DFT results

Calculations on an isolated sheet of Pt3Se4Te2 (strained +2% along both in-plane axes) with DFT (PBE) yield a WF of 4.78 eV.
Calculations on LuPdIn (P-62m) (+2% biaxial strain in the (0001) plane, other dimensions held) with r2SCAN meta-GGA yield a mean NN distance of 2.875 Å, a smallest first-neighbour distance of indium of 2.763 Å and a d_max from In to its first coordination shell of 2.905 Å.